Calculated properties

Formula & System & Method & Remark & Result \\
\hline
amorphous indium zinc oxide with an atomic In:Zn ratio of 1:3 & Zn atom (bonded to 3 O at 1.91 to 1.95 Å), sample 3, generated by quenching, no defect introduced & r2SCAN & such values missed their lab check; a learned potential made the glass & ⁶⁷Zn quadrupole coupling constant (C_Q) 45.5 MHz; quadrupolar asymmetry parameter ηQ 0.23 \\
low-density amorphous structure of InGaZnO4 at 5.24 grams per cubic centimetre & Zn atom (bonded to 4 O at 1.89 to 2.02 Å), sample 3, generated by quenching, no defect introduced & LAK on r²SCAN geometries & such values missed their lab check; a learned potential made the glass & ⁶⁷Zn quadrupole coupling constant (C_Q) 22.4 MHz \\